At the BLYP level, zinc-blende tin carbide (+1.6% strain applied along the [110] axis) shows an energy relative to the unstrained cell of 2.640 meV/atom and a uniaxial stress, positive in tension of 2.887 GPa.
At the PET-OMat-S (machine-learned potential) level, Au5 Sb1 in R32 (-0.8% isotropic strain within the (0001) plane) shows an energy relative to the unstrained cell of 0.430 meV/atom and a mean in-plane stress, positive in tension of -0.465 GPa.
According to PBE, SiGe in Pmma (+2.4% biaxial strain in the (100) plane) has an energy relative to the unstrained cell of 13.31 meV/atom and a mean in-plane stress, positive in tension of 3.887 GPa.
At the MACE-MPA-0 (machine-learned potential) level, Mn6ZnSnC2 in P4/mmm (+3.6% uniaxial strain along [100]) shows an energy relative to the unstrained cell of 9.501 meV/atom and a uniaxial stress, positive in tension of 6.982 GPa.
At the PBEsol level, ordered Ga0.5Al0.5N in P3m1 (-1.5% isotropic strain within the (0001) plane) shows an energy relative to the unstrained cell of 7.193 meV/atom and a mean in-plane stress, positive in tension of -7.056 GPa.
According to SevenNet-0 (machine-learned potential), Ge4 Ni3 Pd1 in Pm (+3% strain applied along the [010] axis) has an energy relative to the unstrained cell of 1.225 meV/atom and a uniaxial stress, positive in tension of 1.007 GPa.
At the PET-OMat-S (machine-learned potential) level, a sheet of CaCdCl4 (-3% uniaxial strain in its plane, at right angles to a shortest lattice vector) shows an energy relative to the unstrained cell of 2.887 meV/atom and a uniaxial stress, positive in tension of -0.671 N/m.
At the PBEsol level, silver indium selenide in P4/nmm (-3% isotropic strain within the (001) plane) (remark: doubtful) shows an energy relative to the unstrained cell of 2.806 meV/atom.
According to PET-OMat-S+D3(BJ) (machine-learned potential), ordered W0.5Mo0.5S1.75Se0.25 in Cm (+2.4% biaxial strain parallel to (100), zero out-of-plane strain) has an energy relative to the unstrained cell of 16.45 meV/atom and a mean in-plane stress, positive in tension of 5.916 GPa.
At the PBEsol level, wurtzite indium nitride in P63mc (-3% isotropic strain within the (10-10) plane) shows an energy relative to the unstrained cell of 19.03 meV/atom and a mean in-plane stress, positive in tension of -6.572 GPa.
At the PBE+D3(BJ) level, tungsten disulfide in P63/mmc (+3.6% biaxial strain parallel to (0001), zero out-of-plane strain) shows an energy relative to the unstrained cell of 39.55 meV/atom and a mean in-plane stress, positive in tension of 9.561 GPa.
At the PBEsol level, Co4 Fe5 Ni1 in R-3m (+2.25% isotropic strain within the (0001) plane) (remark: doubtful) shows an energy relative to the unstrained cell of 14.61 meV/atom.